freestanding (-111)-oriented monoclinic Hf0.5Zr0.5O2 (P21/c) thin film with a thickness of 6 cation layers, alternating Hf/Zr cation planes, unpassivated, 2 Sc_Hf + 1 V_O per 44 Å² surface cell, dopants in the top cation layer; r²SCAN on r²SCAN+rVV10 geometries (remark: the same calculation in r2SCAN+rVV10 missed its lab check); E_seg (vs. film center, < 0 favorable) -0.673 eV per Sc
a free-standing (-111) film of 6 cation layers cut from monoclinic (P21/c) ZrO2, bare, doped with 2 Sc for Zr and 1 O vacancy per 44 Å² cell, dopants in the outermost cation layer; PBEsol on r²SCAN+rVV10 geometries (remark: the same calculation in r2SCAN+rVV10 missed its lab check); E_seg (vs. film center, < 0 favorable) -0.571 eV per Sc